Computed values

Calculations on La4FeSb2S10 (Pbcm) with PBE+U (remark: in its own antiferromagnetic order) yield a net magnetic moment of 0.00 μB/atom. With LDA, we obtain for Yb2CdS4 (Fd-3m) a net magnetic moment of 0.12 μB/atom. With r2SCAN0, we obtain for KOs2O6 (Fd-3m, no. 227) (remark: in its own antiferromagnetic order) a net magnetic moment of 0.00 μB/atom. Calculations on T′-Nd2CuO4 (I4/mmm) with AM05 (remark: 4f moments left out) yield a net magnetic moment of 0.00 μB/atom. Calculations on Na2Ti2Sb2O (I4/mmm) with BLYP (remark: in its own antiferromagnetic order) yield a net magnetic moment of 0.00 μB/atom. Calculations on KFeO2 (Pbca) with BLYP (remark: in its own antiferromagnetic order) yield a net magnetic moment of 0.00 μB/atom. With r2SCAN+U, we obtain for Co3O4 (Fd-3m) (remark: in its own antiferromagnetic order) a net magnetic moment of 0.00 μB/atom. Measurements on CrPt3 (Pm-3m) find a saturation moment per atom of 0.545 μB (Cu3Au type, 0 K, ordered state). Calculations on L12 CrPt3 (Pm-3m, no. 221) with PBE+D3 yield a net magnetic moment of 0.67 μB/atom. Measurements on Nd3Ni13B2 (phase not stated) find a saturation moment per atom of 0.381 μB (4.2 K, at 9 T). Calculations on Nd3Ni13B2 (P6/mmm) with BEEF-vdW (remark: 4f moments left out) yield a net magnetic moment of 0.08 μB/atom. Calculations on molybdenum(II) iodide (Cmce, no. 64) with revPBE (remark: it relaxed far from the starting structure) yield a net magnetic moment of 0.00 μB/atom. With BLYP, we obtain for Ca3Cr2Si3O12 garnet (remark: in its own antiferromagnetic order) a net magnetic moment of 0.00 μB/atom. Calculations on frohbergite (iron ditelluride) with vdW-DF2 yield a net magnetic moment of 0.00 μB/atom. With rev-vdW-DF2, we obtain for dinickel orthosilicate spinel (remark: in its own antiferromagnetic order) a net magnetic moment of 0.00 μB/atom. Calculations on Cr (Im-3m) with optB86b-vdW (remark: in its own antiferromagnetic order) yield a net magnetic moment of 0.00 μB/atom. Calculations on Be3Mn4Si3O12S (P-43n) with revPBE (remark: in its own antiferromagnetic order) yield a net magnetic moment of 0.00 μB/atom. Calculations on L12 Mn3Ir (Pm-3m, no. 221) with rVV10 yield a net magnetic moment of 0.33 μB/atom.